CaCuSb2 (P4/nmm)
functional: DFT (r2SCAN)
magnitude of the Cu quadrupole coupling constant: 1.21 MHz
highest-frequency Cu NQR line: 0.607 MHz

RuRh2Au (P4/mmm)
functional: DFT (r2SCAN)
modulus of rigidity: 110 GPa
Young's modulus: 286 GPa
Poisson's ratio σ: 0.30
mass density: 14.3 g/cm^3
bulk modulus: 242 GPa
universal anisotropy: 0.24